Computed values

Crystal & Symmetry & System & Method & Remark & Result & experiment \\
\hline
CaLa2O2 & I4/mmm & - & MACE-MPA-0 (machine-learned potential) & doubtful: it relaxed to a cell whose proportions differ from the given one's by over 8% & average volume per atom 29 Å³ per atom & - \\
KNa2PO3S & Cm & - & r2SCAN & - & calculated widest DOS gap near the Fermi level EF 4.676 eV; calculated HOMO-LUMO energy gap ΔEHL 4.676 eV & - \\
GaAl4As3Sb2 & I-4m2 & (100) surface, 8.3 Å film & HISS & - & calculated minimum direct band gap 2.029 eV & - \\
MnGa2O4 & C2/m & (010) surface, 7.5 Å film & r²SCAN+rVV10 & not the ground state & total magnetic moment per atom 0.7 Bohr magnetons per atom & - \\
SnW₄S₁₀ & Cm, #8 & nanosheet, 1L & rVV10 & - & cleavage energy Ecl 0.4 J m-2 & - \\
Ge-I & - & - & r2SCAN & - & G_VRH 55.20 GPa; Young's modulus (Voigt–Reuss–Hill average) 131.9 GPa; elastic stiffness c11 126.6 GPa; elastic stiffness c12 44.73 GPa; elastic stiffness c44 67.45 GPa; isotropic Poisson ratio (VRH) 0.195 & shear modulus = 54.5 GPa (isotropic aggregate from single-crystal elastic constants), Young's modulus = 130 GPa, C11 = 128.35 GPa (single crystal, 298 K), C12 = 47.9 GPa (single crystal, 293 K, ultrasonic), C44 = 66.66 GPa (single crystal, 298 K), Poisson's ratio = 0.28 \\
(112̄0)-oriented BiSnAu surface & P3m1, #156 & d_slab = 8.4 Å & HSE06 & - & average DOS within approximately ±0.2 eV of the Fermi level 0.445 states/eV per atom & - \\
6H-PbI₂ & P3m1, #156 & - & LDA & doubtful: it includes the strain energy of another functional's geometry & formation energy -0.9 eV atom⁻¹ & PbI2 (P-3m1): formation enthalpy = -175.48 kJ/mol, or -0.60624 eV/atom (298 K) \\